Simulation summary

Formula; Symmetry; System; Method; Result
La2Cs2SSe3; P3m1; +0.75% biaxial strain in the (0001) plane; PBEsol; "energy relative to the unstrained structure 0.819 meV atom⁻¹; avg. in-plane stress (+ = tension) 0.513 GPa"
chalcopyrite cadmium tin arsenide; I-42d; -1.5% biaxial strain in the (100) plane; SG4; "energy relative to the unstrained structure 2.760 meV atom⁻¹; avg. in-plane stress (+ = tension) -1.012 GPa"
GeSi3; I-42d; +1.5% uniaxial strain along [100]; MACE-MPA-0 (machine-learned potential); "energy relative to the unstrained structure 1.232 meV atom⁻¹; uniaxial normal stress (compression negative) 1.272 GPa"
SnCuNi2; I4/mmm; -1% biaxial strain in the (001) plane; PET-MAD-S 1.6 (machine-learned potential); "energy relative to the unstrained structure 0.972 meV atom⁻¹; avg. in-plane stress (+ = tension) -1.311 GPa"
AlNaRbCsH6; F-43m; -0.5% biaxial strain in the (001) plane; AM05; "energy relative to the unstrained structure 0.108 meV atom⁻¹; avg. in-plane stress (+ = tension) -0.226 GPa"
YHBrI; P63mc; -2% uniaxial strain along [0001]; r²SCAN+D3(BJ); "energy relative to the unstrained structure 0.975 meV atom⁻¹; uniaxial normal stress (compression negative) -0.676 GPa"
aluminum niobate (AlNbO4); I41md; +0.75% shear strain between [001] and [100]; AM05; "energy relative to the unstrained structure 0.188 meV atom⁻¹; σ_shear 0.812 GPa"
γ-tellurium dioxide; -; -3.6% uniaxial strain along [100], other dimensions held; r2SCAN; "energy relative to the unstrained structure 4.111 meV atom⁻¹; uniaxial normal stress (compression negative) -2.374 GPa"